DFT results

clean Ir(111), surface Ir atom (bonded to 9 Ir, and to Cl of the adsorbate; level with the adsorbate-free surface's top heavy atom; one of 6 alike) beside the adsorbed product of the step SiH2Cl* → SiH2* + Cl* (earlier: SiH2Cl2 dissociates at its bond to Cl), coverage 0.98 per nm²; PBEsol ΔSCF on r2SCAN+rVV10 geometries (remark: its lab check passed, but had no case like this; one H had left the Si atom beforehand, which the equation doesn't show; the product may have lower forms); core-level Ir 4f7/2 binding energy (from the Fermi level, calibrated to one measured line) 60.46 eV; core-level Ir 4f7/2 binding-energy shift (relative to the substrate's own line) -0.34 eV